DFT results

1. tetragonal PbFe₂BaO₆ [P4/mmm]: AM05 (remark: doubtful: it includes the strain energy of another functional's geometry) E_f -1.62 eV/atom